{"formula": "In8As7Sb", "sg": "P-4m2", "xc": "HSE06", "conduction-band effective mass [m_0]": 0.02}